DFT results

Formula; Space group; Case; Theory; Result
InZnCsCl6(11-20) surface; P312; d_slab = 9.7 Å; r²SCAN; electron affinity 3.57 eV
MgZrSb; -; (001) film, about 7 Å thick (on the ordered crystal's own axes), with Zn for the outermost Mg; HSE; work function 4.25 eV
B8 AlAs; -; copper atom occupying an aluminum lattice site, 8.33% Cu doping; r²SCAN; "lattice constant a 3.763 Å; lattice constant c 5.859 Å; mean distance from the doped site to its 6 nearest neighbours 2.608 Å; change in volume per atom -0.609 %"
AlIn2(001) surface; C2/c; d_slab = 13.3 Å; r2SCAN+D3(BJ)-ATM+SOC; work function 4.01 eV
Ni2PtFe3; -; (110)-cut slab, thickness ≈ 7 Å, indices referred to the ordered cell; GGA-PBEsol; calculated band gap 0.00 eV
ScS; P6_3/mmc; indium atom occupying a scandium lattice site, on 1 of 16 sublattice sites; GGA-PBEsol; substitution energy 4.35 eV
GaZnCuIr; -; (100)-cut slab, thickness ~10 Å, Au replacing the outermost Cu atoms; DFT-LDA; work function 4.80 eV
CoPt8; I4/mmm; (110) surface, 11.7 Å film; r²SCAN; "density of states within about 0.2 eV of the Fermi level 1.076 states/eV per atom; spin polarisation near the Fermi level -10.74 %; largest spin moment on one atom 2.367 μB"